Computed values

The Mg-O pair (Mg on Al's site and interstitial O) in Al (space group Fm-3m) (108-site supercell, 1.96 Å apart, sharing 3 host neighbours, O beside 3 Al) was studied in r²SCAN (remark: not checked against measurements), where its pair binding energy (positive when binding is favorable) equals 0.221 eV.

Within RPBE on rescaled r2SCAN geometries, the Al_Cu + C_i defect complex in copper (Cu) (space group Fm-3m, cubic) (108-site supercell, 3.20 Å apart, sharing 3 host neighbours, C beside 6 Cu) (remark: not checked against measurements) is found to have a pair binding energy (positive when binding is favorable) of -0.029 eV.